r²SCAN run on AlGe3Sr (I4mm) finished: N_4d(E_F) of Sr in states/(eV·Sr atom) = 0.16, N_3p(E_F) of Al in states/(eV·Al atom) = 0.13, N_4s(E_F) of Ge in states/(eV·Ge atom) = 0.053, N_4p(E_F) of Ge in states/(eV·Ge atom) = 0.28
r²SCAN run on Ag6La5Sc (Immm) finished: shortest Sc–Ag bond length = 2.96 Å, shortest La–Ag bond length = 3.15 Å
r²SCAN run on S4Ti3V (P2/m) finished: shortest V–S bond length = 2.47 Å, shortest Ti–S bond length = 2.48 Å
r²SCAN+rVV10 run on Ce2PbRb2S6 (C2/m) finished: shortest Ce–S bond length = 2.73 Å, shortest Pb–S bond length = 2.95 Å, shortest Rb–S bond length = 3.33 Å
r²SCAN run on COSc4 (Imma) finished: CIELAB lightness L* = 72, CIELAB red-green coordinate a* = -4, CIELAB yellow-blue coordinate b* = 18, chroma (C*_ab) = 18
r²SCAN run on LaFeRhSi2 (I-4m2) finished: log-log slope of magnetic moment versus volume = 3.31, inverse volume compressibility = 108 GPa
r²SCAN run on Nb6PtRh (Pm-3) finished: ε_1 at 633 nm = -5.1, imaginary part of the dielectric constant at a wavelength of 633 nm = 36
r²SCAN run on AuHo (Cmcm) finished: maximum ρλ over the transport axes = 17.1 ×10⁻¹⁶ Ω m²
r²SCAN+rVV10 run on Cs2LiNp3S8 (P1) finished: net spin moment = 0.57 Bohr magnetons per atom
r²SCAN run on Cs2BeF4 (Pnma) finished: shear modulus G = 13.0 GPa, Young's modulus = 33.9 GPa, lateral contraction ratio ν = 0.30, density = 4.36 g/cm3, inverse volume compressibility = 28.5 GPa, A_U = 0.10
r²SCAN run on AgAl2Y (R-3m) finished: ε_1 at 633 nm = 1.6, imaginary part of the dielectric constant at a wavelength of 633 nm = 19
r²SCAN+rVV10 run on PoSnZr (P4/nmm) finished: N_4d(E_F) of Zr in states/(eV·Zr atom) = 0.40, N_5s(E_F) of Sn in states/(eV·Sn atom) = 0.011, N_5p(E_F) of Sn in states/(eV·Sn atom) = 0.068, N_6p(E_F) of Po in states/(eV·Po atom) = 0.040